First-principles data

Q: What does HSE give for Tc on Ga's site in wurtzite GaN (charge +1, spin 1/2, about Cs symmetry, nucleus: Ga with 4 N at 1.94 to 1.98 Å, 3.26 Å from the atom with the most spin) (remark: the isotropic part lacks core polarization)?
A: The principal ⁶⁹Ga hyperfine value (smallest in size) is 42.0 MHz, the principal ⁶⁹Ga hyperfine value (middle in size) is 42.7 MHz and the principal ⁶⁹Ga hyperfine value (largest in size) is 55.5 MHz.

Q: What does ωB97M-V/SMD//B3LYP-D4 with no outer waters give for the aqueous conversion of [TeO(C2HO4)2(OH)3]⁻ (octahedral, singlet, ligand bound by 2 carboxyl O, protonated at carboxyl O ×2) to [TeO(C2O4)2(OH)]⁻ (octahedral, singlet, ligand bound by 4 carboxyl O) (balanced by liquid water; ligand, in any protonation state: oxalate) (remark: not checked against measurements)?
A: The standard Gibbs energy change at 25 °C is -28.6 kJ/mol.

Q: What does G0W0@r²SCAN + r²SCAN relaxation energies give for the point defect Cd_Y in YAl3N4 in #8 (an ordered alloy) (remark: the host's gap may be too narrow; not converged with the cell's size; not checked against measurements)?
A: The transition level above valence band (0/-1) is 1.04 eV.

Q: What does HSE give for the point defect Os_Ti in rutile titanium dioxide (charge +2, spin 1, about C2h symmetry, nucleus: Os with 6 O at 1.87 to 1.95 Å, part of the defect and with the most spin) (remark: transition-metal guests' couplings missed their lab check; the orbital term is left out, and may be large; the isotropic part lacks core polarization; in a test radical the isotropic part was over 25% off the all-electron value)?
A: The axial ¹⁸⁹Os hyperfine coupling b (A∥ = a + 2b) is 38.0 MHz.

Q: What does r²SCAN+rVV10 give for the band of the bend of OH bonded to Si (mixed with the Si-O stretch of O bonded to Hf and Si; Si-O stretch of OH bonded to Si; the higher in wavenumber of 2 such; one mode per cell) at the reacting site after the step O-H* + (O)2Hf(C5H5)(NMe2)* → (O)3Hf(C5H5)* + HNMe2 (earlier: HfCp(NMe2)3 binds at O-H and loses NMe2 as HNMe2, then the grafted group loses NMe2 as HNMe2 to another O-H) on OH-terminated amorphous SiO2 (4.1 OH nm⁻²) (1.5 nm² cell) (remark: such values missed their lab check in r2SCAN+rVV10; one small patch, and a learned potential made the glass; the product may have lower forms)?
A: The harmonic wavenumber is 1012 cm-1.

Q: What does HISS give for the Ga_Ge-In_Ge associate in diamond-cubic germanium in #227 (net spin 0 μB at charge 0 and 1 μB at charge -1) (remark: the pair isn't bound at some charges)?
A: The mass-weighted displacement ΔQ between the charge states (0/-1) is 2.64 amu^½ Å and the largest displacement of an atom between the charge states (0/-1) is 0.17 Å.

Task: estimate the binary-encounter-Bethe (BEB) theory on Hartree-Fock orbitals with an ωB97M-V threshold result for gaseous GeHMe3 (name: trimethylgermane) (remark: this method missed its lab check).
Answer: peak total electron-impact ionization cross section 12.9 Å²

Task: estimate the HSE06 on r²SCAN geometries result for P-site Si at a perfect 60° dislocation with P core in gallium phosphide (GaP) in #216 (Burgers vector 1/2⟨110⟩, line along ⟨110⟩, glide plane (111), core structure: glide set, with a 5/7 ring and a single period, one defect per 15.4 Å of line) (remark: the same calculation in r2SCAN missed its lab check in Si; includes the potential of a charged line, which depends on the cell).
Answer: binding energy to the dislocation (positive if they attract, Fermi level at mid-gap, charge +1 at the core and -1 in the bulk) 1.07 eV and binding energy to the dislocation (positive if they attract, charge -1) 0.35 eV